First-principles data

With r2SCAN meta-GGA, we obtain for monoclinic As₂BaPd₂ (space group C2/m) (at 3 GPa) a volume of 20.5 Å³/atom.

Calculations on RbZnCrF6 (space group P312) with r2SCAN meta-GGA yield a volume of 16.3 Å³/atom.